DFT results

Q: What does GFN1-xTB (tight binding) give for SnGe$_{3}$ in #122?
A: The ΔE vs. P$\bar{4}$m2 order is -21.07 meV/atom.